First-principles data

rev-vdW-DF2 run on Sc(CH3C(O)CHC(CH2)O)(acac)2 adsorbed on Al/Sc-terminated Al3Sc(111), acac: acetylacetonate finished: shortest Sc–Al bond length between adsorbate and surface = 3.05 Å, shortest adsorbate-surface Sc-Sc bond length = 3.67 Å, shortest C–Al bond length between adsorbate and surface = 2.25 Å, shortest C–Sc bond length between adsorbate and surface = 2.40 Å, shortest O–Sc bond length between adsorbate and surface = 2.16 Å, shortest O–Al bond length between adsorbate and surface = 1.87 Å